First-principles data

According to DFT (PBE), Pb3Y in Pm-3m has an average Fermi velocity of 5.777 10⁵ m/s.
At the DFT (PBE) level, a (0001) film of AlGaO3 (about 9 Å thick, with Y for the outermost Ga) shows a conduction band minimum below the vacuum level of 1.10 eV.
According to PET-OMat-S (machine-learned potential), the AgAlCu2Li4(11-20) surface in R-3m (4.2 Å film) has a γ_surf of 0.53 J/m^2.
At the PBE+D3(BJ) level, Cl at the S position (site 4 of 5) in S5Sn2Te3Ti2 in Pm (10% Cl) shows a density of electronic states g(E) within roughly 0.4 eV on either side of the Fermi level of 0.369 states/eV per atom.
According to DFT (PBE), FeMnTe2 in P-3m1 (remark: doubtful) has a density of electronic states g(E) within roughly 0.2 eV on either side of the Fermi level of 0.494 states/eV per atom and a spin polarisation of the electronic states near the Fermi level of 31.49 %.
At the DFT (PBE) level, the ordered Sb2Se1.5Te1.5(010) surface in C2/m (6.2 Å film) shows an ionization potential (IP) of 4.83 eV.
According to PET-MAD-S 1.6 (machine-learned potential), a neutral interstitial Li atom in ordered Sn0.3Ge0.6Si0.1 in Cm (30-atom cell, from the pure elements) has a ΔEf of -0.33 eV.
As measured, HfO2 (monoclinic, P21/c) has a formation enthalpy of -1144.7 kJ/mol (298 K). According to r2SCAN meta-GGA, HfO2 in Pca21 (remark: doubtful: it includes the strain energy of another functional's geometry) has a ΔEf of -3.90 eV per atom.